1. monoclinic La<sub>4</sub>PNTe<sub>2</sub> (space group P2/m): r²SCAN+rVV10 ΔH<sub>f</sub> -1.73 eV/atom
2. tetragonal BaPdPtSn<sub>2</sub> (space group P4/nmm): r²SCAN ΔH<sub>f</sub> -0.83 eV/atom
3. rhombohedral Na<sub>3</sub>Tl<sub>3</sub>MnCl<sub>8</sub> (space group R-3m): r²SCAN+U+rVV10 ΔH<sub>f</sub> -1.60 eV/atom
4. rhombohedral K<sub>3</sub>LiZr<sub>3</sub>S<sub>8</sub> (space group R-3m): r²SCAN ΔH<sub>f</sub> -1.73 eV/atom
5. tetragonal Ca<sub>2</sub>Rh<sub>5</sub>Ga<sub>2</sub>Ge (space group P4/mbm): r²SCAN ΔH<sub>f</sub> -0.65 eV/atom
6. rhombohedral Rb<sub>2</sub>CoPdCl<sub>6</sub> (space group R-3m): r²SCAN+U ΔH<sub>f</sub> -1.41 eV/atom
7. tetragonal Rb<sub>2</sub>PdBr<sub>4</sub>Cl<sub>2</sub> (space group I4/mmm): r²SCAN+rVV10 ΔH<sub>f</sub> -1.26 eV/atom
8. tetragonal LaSc<sub>5</sub>Ir<sub>4</sub> (space group P4/mmm): r²SCAN ΔH<sub>f</sub> -0.90 eV/atom
9. CaLaPtGe2 (space group C2/m): r²SCAN ΔH<sub>f</sub> -1.03 eV/atom
10. Ag3FeCl2F6 (space group C2/m): r²SCAN+U ΔH<sub>f</sub> -1.50 eV/atom
11. monoclinic Rb<sub>4</sub>Au<sub>2</sub>IBr (space group P2/m): r²SCAN+rVV10 ΔH<sub>f</sub> -0.99 eV/atom
12. tetragonal ZrNb<sub>2</sub>Tc<sub>3</sub> (space group P4/mmm): r²SCAN ΔH<sub>f</sub> -0.44 eV/atom
13. trigonal Fr<sub>2</sub>NpCl<sub>6</sub> (space group P-3m1): r²SCAN+rVV10 ΔH<sub>f</sub> -2.37 eV/atom
14. tetragonal Fr<sub>2</sub>NbIBr<sub>5</sub> (space group I4mm): r²SCAN+rVV10 ΔH<sub>f</sub> -1.49 eV/atom
15. tetragonal Sr<sub>2</sub>PdPt<sub>4</sub>Sn<sub>3</sub> (space group P-4m2): r²SCAN ΔH<sub>f</sub> -0.77 eV/atom
16. hexagonal TiCo<sub>6</sub>Si<sub>6</sub> (space group P6/mmm): r²SCAN ΔH<sub>f</sub> -0.44 eV/atom
17. orthorhombic Sc<sub>8</sub>RhSn<sub>2</sub> (space group Immm): r²SCAN ΔH<sub>f</sub> -0.51 eV/atom
18. tetragonal Cs<sub>2</sub>Yb<sub>2</sub>AsP (space group P4mm): r²SCAN+rVV10 ΔH<sub>f</sub> -1.02 eV/atom
19. cubic Li<sub>4</sub>Cu<sub>3</sub>AcF<sub>12</sub> (space group Im-3): r²SCAN ΔH<sub>f</sub> -2.84 eV/atom
20. orthorhombic Ba<sub>2</sub>MgGa<sub>3</sub> (space group Imm2): r²SCAN ΔH<sub>f</sub> -0.41 eV/atom
21. tetragonal Ca<sub>2</sub>Ag<sub>3</sub>Zn<sub>5</sub> (space group P-4m2): r²SCAN ΔH<sub>f</sub> -0.20 eV/atom
22. Sc2InSi (space group P21/m): r²SCAN ΔH<sub>f</sub> -0.61 eV/atom
23. triclinic C<sub>19</sub>H<sub>14</sub>FN<sub>3</sub>O<sub>3</sub> (space group P-1): r²SCAN+rVV10 ΔH<sub>f</sub> -0.09 eV/atom
24. trigonal Zr<sub>3</sub>Co<sub>8</sub>Au (space group P3m1): r²SCAN ΔH<sub>f</sub> -0.21 eV/atom